## zirconium carbide (ZrC) (Fm-3m), Ir-on-Zr substitution
r2SCAN results
remark: not checked against measurements
solution energy (against bulk Ir and bulk Zr): 4.67 eV

## added In atom in a-Ta50N32O18, relaxed from the largest voids, mean over sites
PBEsol on r²SCAN geometries results
remark: not checked against measurements; a learned potential made the glass
solution energy (against bulk In): 1.61 eV

## titanium diboride (TiB2) (P6/mmm), La-on-Ti substitution, rich limits set by the pure elements or spontaneous vacancies, ignoring other compounds
optB86b-vdW on r²SCAN geometries results
remark: not checked against measurements; may not be converged with the cell's size
solution energy (Ti-rich, La from bulk La): 7.11 eV
solution energy (B-rich, La from bulk La): 3.82 eV

## Ti2CN (I4_1/amd), Be-on-Ti substitution, an ordered alloy
r2SCAN results
remark: not checked against measurements
solution energy (against bulk Be and bulk Ti): 3.71 eV

## Al3Ni2 (P-3m1), Mn-on-Ni substitution
PBEsol on r²SCAN geometries results
remark: not checked against measurements
solution energy (against bulk Mn and bulk Ni): 1.92 eV

## TiSi (Pnma), K on Ti's site, rich limits set by the pure elements or spontaneous vacancies, ignoring other compounds
PBEsol on r²SCAN geometries results
remark: not checked against measurements
solution energy (Ti-rich, K from bulk K): 6.00 eV
solution energy (Si-rich, K from bulk K): 4.29 eV

## AlTi2N (P6_3/mmc), Hf-on-Al substitution
RPBE on r²SCAN geometries results
remark: not checked against measurements
solution energy (against bulk Hf and bulk Al): 1.20 eV

## TaSi2 (P6222), Cr on Si's site, rich limits set by the pure elements or spontaneous vacancies, ignoring other compounds
r2SCAN results
remark: not checked against measurements
solution energy (Ta-rich, Cr from bulk Cr): 0.87 eV
solution energy (Si-rich, Cr from bulk Cr): 1.56 eV

## NbAl3 (I4/mmm), Ag on Nb's site, rich limits set by the pure elements or spontaneous vacancies, ignoring other compounds
r2SCAN results
remark: not checked against measurements
solution energy (Nb-rich, Ag from bulk Ag): 2.78 eV
solution energy (Al-rich, Ag from bulk Ag): 0.85 eV

## an extra Mo atom in amorphous Zn2SiO4, charge +4, Fermi level at mid-gap, mean over cells' lowest sites
PBEsol on r²SCAN geometries results
remark: not checked against measurements; a learned potential made the glass
solution energy (against bulk Mo): 0.27 eV

## platinum dialuminide (PtAl2) (Fm-3m), P trapped at a vacancy of Pt, P next to 8 Al, including the vacancy's formation, P taken from P2 gas, removed Pt referred to the pure element
PBEsol on rescaled r²SCAN geometries results
remark: not checked against measurements
solution energy (without zero-point energy): -0.07 eV
solution energy (with zero-point energy from r2SCAN): -0.05 eV

## molybdenum disilicide (MoSi2) (I4/mmm), Fe-on-Mo substitution, rich limits set by the pure elements or spontaneous vacancies, ignoring other compounds
PBEsol on r²SCAN geometries results
remark: not checked against measurements; may not be converged with the cell's size
solution energy (Mo-rich, Fe from bulk Fe): 1.34 eV
solution energy (Si-rich, Fe from bulk Fe): -0.46 eV

## molybdenum monocarbide (MoC) (P-6m2), Ir-on-C substitution
optB86b-vdW on r²SCAN geometries results
remark: not checked against measurements; may not be converged with the cell's size
solution energy (against bulk Ir and diamond): 6.81 eV

## an extra Mg atom in amorphous Y2O3, charge +2, Fermi level at mid-gap, mean over cells' lowest sites
r²SCAN+rVV10 on r²SCAN geometries results
remark: not checked against measurements; a learned potential made the glass
solution energy (against bulk Mg): -3.00 eV
solution energy (against a free Mg atom): -4.82 eV

## zirconium diboride (ZrB2) (P6/mmm), Nb-on-Zr substitution
optB86b-vdW on r²SCAN geometries results
remark: not checked against measurements; may not be converged with the cell's size
solution energy (against bulk Nb and bulk Zr): 0.89 eV

## niobium diboride (NbB2) (P6/mmm), Ga-on-B substitution
PBEsol on r²SCAN geometries results
remark: not checked against measurements
solution energy (against bulk Ga and bulk B): 3.56 eV

## NbC (Fm-3m), Zn on Nb's site, rich limits set by the pure elements or spontaneous vacancies, ignoring other compounds
r2SCAN results
remark: not checked against measurements
solution energy (Nb-rich, Zn from bulk Zn): 2.50 eV
solution energy (C-rich, Zn from bulk Zn): 2.44 eV

## HfB2 (P6/mmm), C trapped at a vacancy of B, C next to 3 B, including the vacancy's formation, C taken from diamond, removed B referred to the pure element
PBEsol on rescaled r²SCAN geometries results
remark: not checked against measurements
solution energy (without zero-point energy): 1.92 eV

## Ti2N (P42/mnm), La on Ti's site
RPBE on r²SCAN geometries results
remark: not checked against measurements
solution energy (against bulk La and bulk Ti): 4.01 eV

## an extra Rh atom in borosilicate glass with four B to 15 Si, charge +3, Fermi level at mid-gap, mean over cells' lowest sites
DD-PBE0 on r²SCAN geometries results
remark: not checked against measurements; the glass is a bond-switching model
solution energy (against a free Rh atom): 5.15 eV

## added La atom in a-Ru50Zr50, relaxed from the largest voids, mean over sites
RPBE on r²SCAN geometries results
remark: not checked against measurements; a learned potential made the glass
solution energy (against bulk La): 1.20 eV
solution energy at the easiest hop's saddle (against bulk La): 2.53 eV

## ruthenium aluminide (RuAl) (Pm-3m), Y-on-Al substitution
RPBE on r²SCAN geometries results
remark: not checked against measurements
solution energy (against bulk Y and bulk Al): 1.85 eV

## Ti3SiC2 (P63/mmc), V on Si's site
r2SCAN results
remark: not checked against measurements
solution energy (against bulk V and bulk Si): 1.41 eV

## iridium monosilicide (IrSi) (Pnma), Cd in an interstitial position
optB86b-vdW on r²SCAN geometries results
remark: not checked against measurements; it pushes an atom of Ir off its site
solution energy (against bulk Cd): 3.22 eV

## AlTiN2 (I4_1/amd), S in an interstitial position, most stable site, S taken from S2 gas
PBEsol on rescaled r²SCAN geometries results
remark: not checked against measurements; the small cell strains the interstitial, raising its energy
solution energy (without zero-point energy): 5.15 eV
solution energy (with zero-point energy from r2SCAN): 5.21 eV

## TaC (Fm-3m), Sb on Ta's site, rich limits set by the pure elements or spontaneous vacancies, ignoring other compounds
PBEsol on r²SCAN geometries results
remark: not checked against measurements
solution energy (Ta-rich, Sb from bulk Sb): 5.29 eV
solution energy (C-rich, Sb from bulk Sb): 4.86 eV

## added In atom in a-Mo2C, relaxed from the largest voids, mean over sites
RPBE on r²SCAN geometries results
remark: not checked against measurements; a learned potential made the glass
solution energy (against bulk In): 2.32 eV

## TiRu (Pm-3m), Y-on-Ti substitution
optB86b-vdW on r²SCAN geometries results
remark: not checked against measurements
solution energy (against bulk Y and bulk Ti): 1.70 eV

## titanium aluminide (TiAl) (P4/mmm), Cl trapped at a vacancy of Ti, Cl next to 4 Ti and 4 Al, one Al atom moved from its own site to a site of Ti, including the vacancy's formation, Cl taken from Cl2 gas, removed Ti referred to the pure element
r2SCAN results
remark: not checked against measurements; run without spin, though r2SCAN would give the crystal moments
solution energy (without zero-point energy): 1.57 eV
solution energy (with zero-point energy): 1.59 eV

## Mo3Si (Pm-3n), S trapped at a vacancy of Si, S next to 12 Mo, including the vacancy's formation, S taken from H2S with release of H2, removed Si referred to the pure element
r²SCAN+rVV10 on rescaled r²SCAN geometries results
remark: not checked against measurements
solution energy (without zero-point energy): 2.56 eV
solution energy (with zero-point energy from r2SCAN): 2.45 eV

## zirconium disilicide (ZrSi2) (Cmcm), Ca-on-Zr substitution
RPBE on r²SCAN geometries results
remark: not checked against measurements
solution energy (against bulk Ca and bulk Zr): 1.81 eV

## zirconium nitride (ZrN) (Fm-3m), Ar trapped at a vacancy of N, Ar next to 6 Zr and 12 N, including the vacancy's formation, Ar taken from Ar gas, removed N referred to the pure element
RPBE on rescaled r²SCAN geometries results
remark: not checked against measurements
solution energy (without zero-point energy): 11.09 eV
solution energy (with zero-point energy from r2SCAN): 11.13 eV